We ran DFT-r2SCAN on a (01-13) slab of ScWRe2C3 [P3m1] and found that its specific surface energy is 2.58 J m⁻². When Ba2Ca2Sb2O [I4/mmm] is calculated with SCAN, the mass per unit volume is 4.81 g/cm3. We ran DFT-r2SCAN on Cu2Al2O5 [P2/c] and found that its mass per unit volume is 4.41 g/cm3, its decomposition energy ΔEd (compound minus competing phases) is 149 meV per atom and its E_coh is 5.27 eV atom⁻¹. We ran r²SCAN+U+rVV10 on CrNbO5 [P21/m] (remark: the magnetic order is undecided) and found that its maximum local magnetic moment is 0.85 μ_B, its magnetization is 0.13 T and its energy advantage of parallel spin alignment over the best alternative arrangement is 0.0 meV per magnetic atom. We ran DFT-HSE06 on YCuTeS [P21/c] and found that its theoretical smallest direct gap is 1.15 eV and its theoretical band-gap energy (incl. SOC) is 0.99 eV. We ran HSEsol on LiGaSiSe4 [I222] and found that its net spin moment is 0.00 μ_B/atom. We ran DFT-r2SCAN on InOsO4 [P21/c] and found that its maximum local magnetic moment is 1.20 μ_B, its magnetization is 0.00 T and its energy advantage of parallel spin alignment over the best alternative arrangement is -182 meV per magnetic atom. We ran PBEsol+DMFT at 600 K with a fixed double counting, paramagnetic on FeN [P42/mnm] (double counting: fixed, bands: pbesol, kelvin: 600) and found that its band gap of the paramagnetic state from DMFT is 0.0 eV, its max. long-lived local moment mz (DMFT, PM phase) is 1.66 μ_B and its largest unscreened (instantaneous) local moment along one axis within DMFT is 2.47 μ_B. When MnTa7Nb8S8 [P4mm] is calculated with vdW-DF3-opt2 (remark: the magnetic order is undecided), the maximum local magnetic moment is 1.90 μ_B, the magnetization is 0.05 T, the absolute value of the spin polarization at EF is 0.00 % and the energy advantage of parallel spin alignment over the best alternative arrangement is -9 meV per magnetic atom. We ran r²SCAN+rVV10 on BiRhRuO6 [P1] and found that its net spin moment is 0.08 μ_B/atom. We ran r²SCAN+rVV10 on IrWO5 [Cc] and found that its formation energy per atom is -1.70 eV atom⁻¹. We ran DFT-r2SCAN on CaFe8As24 [Pm-3] (spin-paired calculation) and found that its atomic volume is 17.1 Å^3/atom.